DFT results

r²SCAN+rVV10 run on triclinic AlAu6P3 (#2) finished: mass density = 12.03 g/cc, formation energy ΔEcp relative to the most competing phases = 123 meV per atom, cohesive energy of the solid = 3.80 eV/atom, Fermi-level density of states = 0.27 per eV per atom
r²SCAN+rVV10 run on rhombohedral VCr3Rb3CsCl12 (#148) finished: mass density = 3.45 g/cc, cohesive energy of the solid = 3.65 eV/atom